(101) surface of α-cristobalite SiO₂ with a single-silanol density of 4.9 nm⁻², etch step (*O)3Si(OCH3) + HF(g) + H2O(g) → (*O)3SiF + CH3OH(g) + H2O(g) (HF replacing OCH3, with H2O as the proton's relay), 1.63 nm² slab model / r²SCAN+rVV10 / outward surface dipole change per cell from before to after the step, with any gas-phase product removed -0.12 e Å
Si(110) with a monolayer of H (one on each outermost Si atom), etch step (*Si)(*SiH)SiF2 + HF(g) + H2O(g) → (*Si)SiF3 + *SiH2 + H2O(g) (HF breaking the Si-Si chain bond, with H2O as the proton's relay; once the site has reacted with 1 HF), 1.25 nm² slab model / r²SCAN+rVV10 / change in outward dipole moment per cell from the initial surface to the transition state 0.19 e Å / partial atomic charge (Hirshfeld) of the reacting F in the transition structure -0.18 e / partial atomic charge (Hirshfeld) of the reacting O in the transition structure -0.12 e / outward surface dipole change per cell from before to after the step, with any gas-phase product removed -0.10 e Å